Calculated properties

Calculations on Mn on the Ni site (Mn$_\text{Ni}$) in NiAl (nickel monoaluminide) in Pm-3m with RPBE + defect scattering theory (remark: not checked against measurements; it's magnetic in only some functionals) yield a Δρ$_{0}$/c in the dilute limit of 11.1 μΩ cm per at.%. With RPBE on r²SCAN+rVV10 geometries, we obtain for one Ti atom on free-standing monolayer 1H-MoS2 with two neighbouring S vacancies in the upper face (remark: not checked against measurements; from below, a trap on the path costs more to leave) an activation energy for passing through the sheet from above, starting from the landing site of 3.21 eV and a through-sheet diffusion barrier from below, starting at the landing site of 1.21 eV. With r²SCAN with HSE06 band edges, we obtain for Cr on the Si site (Cr$_\text{Si}$) in alpha-silicon nitride in P31c (Wyckoff position 6c, coordinated by 4 N at an average distance of 1.74 Å) (remark: such peaks were too low in GaN; this method missed its lab check on levels) a PL peak position for radiative hole capture by the -1 charge state of 2.57 eV. With transition-state theory on optB88-vdW//r²SCAN+rVV10, we obtain for H2 adsorbed on a full inhibitor layer of methanesulfonic acid (bound by MeSO3H + OH* → CH3SO3* + H2O; 3.6 per nm²) on OH-terminated amorphous Al$_{2}$O$_{3}$ (7.2 OH nm⁻²) (cell footprint 1.11 nm²) (remark: r2SCAN+rVV10 missed its lab check on layers' densities and losses; one patch of a glass that a learned potential made; the reference surface relaxed to a lower form; the slab has a lower form) a common logarithm of k$_{des}$ in s⁻¹ for the molecularly adsorbed species leaving intact at 150 °C of 12.7, a common logarithm of k$_{des}$ in s⁻¹ for the molecularly adsorbed species leaving intact at 250 °C of 12.7, a common logarithm of k$_{des}$ in s⁻¹ for the molecularly adsorbed species leaving intact at 350 °C of 12.7 and a common logarithm of k$_{des}$ in s⁻¹ for the molecularly adsorbed species leaving intact at 450 °C of 12.7. Calculations on an O atom (bonded to 1 Al at 1.85 Å and 2 Hf at 2.03 to 2.73 Å; 2.0 Å into the amorphous HfO2 from the electrode's outer plane) in a stack of Ti$_{3}$AlC(001)–amorphous HfO$_{2}$–Ti$_{3}$AlC(001) junction with LAK ΔSCF on r²SCAN geometries (remark: atoms' shifts narrowly missed their lab check; one small model of the interface; the stack's own moments are left out; the shift's zero is unsure by a few tenths of an eV) yield an O 1s XPS chemical shift referenced to the average binding energy of amorphous HfO$_{2}$ sites 3 to 5.5 Å from the metal of -1.23 eV. Calculations on the elementary step AlH$_{2}$* + * → AlH* + H* on Al$_{3}$Ti(110) with Al termination with r²SCAN+rVV10//rev-vdW-DF2 (remark: this method puts whole depositions too far uphill) yield a reaction energy relative to isolated adsorbed species, without coadsorbate interactions of 0.04 eV. Calculations on the dissociation of adsorbed CHNH$_{2}$ into adsorbed CHNH and H on Ru(0001) with harmonic transition-state theory on r²SCAN+rVV10//rev-vdW-DF2 (remark: the same calculation in rev-vdW-DF2 missed its lab check on barriers) yield a log10 of the forward rate constant in s⁻¹ at 200 °C of 3.9, a log10 of the forward rate constant in s⁻¹ at 300 °C of 5.6, a log10 of the forward rate constant in s⁻¹ at 400 °C of 6.8 and a common logarithm of the rate constant of the back reaction in s⁻¹ per site, at 300 °C and unit coverages of -0.5. With HSE06 on r²SCAN+rVV10 geometries, we obtain for HfO$_{2}$:Sr (Pca2₁, 3.12% cation-site substitution, 1.56% of O sites vacant for charge balance) (ε = -2% (biaxial), (111) film, Hf$_{31}$SrO$_{63}$ SQS supercell, uniform P reversal, oxygen moving across the cation planes via a Pbcm structure) a calculated bandgap energy (at the transition state) of 5.02 eV. With PBEsol ΔSCF on HSE06 geometries, we obtain for a Si atom (bonded to 1 O at 1.64 Å and 3 Si at 2.30 to 2.33 Å; 2.4 Å into the Si from the interface) in a stack of SiO$_{2}$-covered Si(001) strained by 1.5% in biaxial compression (remark: atoms' shifts narrowly missed their lab check; one small model of the interface; the frozen core made Si's shifts 12% too large in test molecules) a silicon 2p binding energy minus its average over the interior of the Si layer of 0.46 eV, an initial-state component of the Si 2p chemical shift from the mean peak position inside the silicon of 0.10 eV and a final-state contribution to the Si 2p core-level shift relative to the mean line inside the silicon of 0.36 eV. Calculations on Gd/F co-substituted rutile TiO$_{2}$ (1 Ti-site Gd and 1 O-site F per 8 f.u.) (space group P1, lowest-energy configuration sampled, fully relaxed at zero pressure, a ≤ b in the parent rutile frame) with PBEsol (remark: not checked against measurements; undoped rutile TiO2 comes out much too soft; includes local shifts around the defects) yield an average a-axis polar displacement of titanium atoms of 0.028 angstrom, an avg. Ti polar shift ∥ b of 0.029 angstrom and a mean polar off-centring of titanium along the c axis of 0.010 angstrom. With r²SCAN ΔSCF, we obtain for a Zn atom (with a share of the trapped electrons; neighbours O at 1.97, 2.05 and 2.07 Å; nearest metal Zn at 2.50 Å; 1.58 Å from the defect) at an O vacancy holding one H (charge -1; as H on metal; the missing O was bonded to 4 Zn; nearest metals Zn at 1.1 Å, Zn at 1.6 Å, Zn at 2.2 Å, Zn at 3.2 Å and Zn at 3.3 Å) in a-In–Ga–Zn–O with cation ratio In:Ga:Zn = 1:1:4 (remark: not checked against measurements; a learned potential made the glass; metals trap two of the electrons, and in HSE06 such forms are almost never as stable as charge +1; includes a lasting rearrangement of the glass; without the cell's charged background, about 0.2 eV higher per unit of positive charge) a Zn 2p BE shift vs. mean Zn BE of the defect-free film of 0.07 eV. Calculations on the Al interstitial (Al$_\text{i}$) in zinc-blende gallium phosphide in F-43m with r²SCAN with HSE06 band edges (remark: a lower state may be missing; a further charge may be stable) yield a q$_{max}$ (stable charge states) of 3 e and a lowest stable defect charge state of -1 e.